Calculated properties

HSE06 predicts that cobalt incorporated on the hafnium sublattice in monoclinic HfO2 (P2_1/c) (charge +2, spin 3/2, about C1 symmetry, nucleus: Hf with 7 O at 2.02 to 2.30 Å, 3.85 Å from the atom with the most spin) (remark: hardly checked against measurements for such a metal; a lower, rearranged state exists; the ground state is unsure; the isotropic part lacks core polarization) has a ¹⁷⁷Hf principal hyperfine coupling constant (smallest in magnitude) of -8.53 MHz, a ¹⁷⁷Hf A-tensor eigenvalue of intermediate magnitude of -9.14 MHz and a ¹⁷⁷Hf HFC principal value A_ii (greatest in magnitude) of -9.86 MHz.